Simulation summary

At the DFT-r2SCAN level, K$_3$InCl$_6$ (R-3) shows a computed max. energy gap near E$_F$ of 4.480 eV and a computed gap between the highest occupied and lowest unoccupied levels of 4.480 eV.

At the DFT-HSE06 level, a TiPt$_2$CuAl$_2$(110) slab (P2/m) (thickness t = 7.5 Å) shows a computed bandgap energy of 0.00 eV.

At the DFT-PBEsol level, CuIrS2 (P21/m) (remark: doubtful) shows a static relative permittivity of 14.3.

According to DFT-r2SCAN, YRh$_4$Si$_2$ (P4$_2$/mnm) has a length of lattice vector a of 7.594 angstrom and a unit-cell parameter c of 3.733 angstrom.

At the DFT-PBEsol level, the neutral Sn vacancy (site 1 of 3) in Sn$_3$Ge$_3$Se$_5$Te (P3m1) (36 atoms per supercell) shows a mean outward NN displacement Δr around the defect of 0.053 angstrom and a largest host-atom relaxation distance of 0.144 angstrom.

According to DFT-r2SCAN, a neutral Y-on-Cu antisite in Mg$_{11}$YCu (C2/m) (52 atoms per supercell) has an average DOS within approximately ±0.4 eV of the Fermi level of 0.448 states/eV per atom.

At the HSE12s level, NiSe2V2O10 (P-1) shows a computed max. energy gap near E$_F$ of 3.104 eV, a computed gap between the highest occupied and lowest unoccupied levels of 3.104 eV and a largest local spin magnetic moment μ$_{spin}$ of 1.780 Bohr magnetons.

According to DFT-r2SCAN, a BaGa$_2$Si$_2$(100) slab (Cmcm) (thickness t = 8.5 Å) has an E$_{surf}$ of 0.76 J/m^2.

At the PBEsol+D3(BJ) level, antiperovskite Ca3SnO (Pm-3m) (remark: doubtful: it includes the strain energy of another functional's geometry) shows an E$_f$ of -1.79 eV/atom.

According to HISS, the (11-20) surface of Hg3Zn2Te5 (R3m) (6.7 Å film) has an E$_{vac}$ − E$_{CBM}$ of 3.71 eV.

At the DFT (LDA) level, Ga$_5$BN$_6$ (P-62m) (remark: doubtful: it includes the strain energy of another functional's geometry) shows an energy of mixing ΔE$_{mix}$ (reference states: BN and GaN, both in space group P-6m2) of 140.7 meV/atom.

According to DFT-r2SCAN, Mg$_5$RhIn$_2$ (Amm2) has a density of 4.869 g/cm3, a mean distance to the closest neighbouring atom of 2.924 angstrom, a length of lattice vector a of 4.840 angstrom, a lattice constant b of 6.113 angstrom, a unit-cell parameter c of 10.47 angstrom and a mean separation ⟨d⟩ between rhodium and its 12 closest neighbors of 2.992 angstrom.

According to DFT-PBEsol, the neutral S vacancy (next to 3 Cr and 1 Cu) in Cu$_2$Cr$_3$AsS$_8$ (R-3m) (28-atom supercell, referenced to the pure elements) has a defect formation energy of 2.50 eV.

According to DFT-HSE06, a Ti$_4$CoSn(101) slab (P4/mcc) (thickness t = 6.0 Å) has a vacuum work function of 3.98 eV.

According to r2SCAN+SOC, a CuAu$_5$Sn$_4$(110) slab (I4) (thickness t = 5.9 Å) (remark: doubtful) has an average DOS within approximately ±0.2 eV of the Fermi level of 0.364 states/eV per atom.

According to DFT-PBEsol, Ag2GeSSe2 (Cmc21) has a lowest optical-branch frequency at the BZ center (negative for an imaginary mode) of 26.65 cm-1.